trigonal Al2Pt2LaSc in P-3m1, trigonal; HSE06; lowest q = 0 optical phonon frequency ν_opt (minus sign if imaginary) 65.21 cm^-1
hexagonal BeNaAs in P-6m2, hexagonal; PBEsol; formation enthalpy -0.4 eV per atom
cubic PdHfGe in F-43m, cubic; GW (G0W0@PBE); theoretical E_gap 0.9 eV
orthorhombic AlPtRuMo5 in Pmm2, orthorhombic; PBEsol; mean density of states in a window of roughly ±0.2 eV centred on E_F 0.609 states/eV per atom; G_Hill 120.8 GPa; E_VRH 315.6 GPa; ν_H 0.306; polycrystalline P-wave velocity 6.203 km s⁻¹; polycrystalline transverse sound velocity 3.282 km s⁻¹
In7As2P5 in R3m; HISS+SOC; theoretical minimum vertical band gap 1.171 eV
monoclinic PoSe2 in C2/m, monoclinic; r²SCAN+D3(BJ); volume 29 Å³/atom
alpha-V2O5 in Pmmn, orthorhombic, (100) biaxial strain, ε = -3%; PBEsol; strain energy per atom 8.516 meV atom⁻¹; ⟨σ_∥⟩ (tension positive) -3.830 GPa
tetragonal Ba4SSe3 in P4/mmm, tetragonal; LDA; incompressibility 45 GPa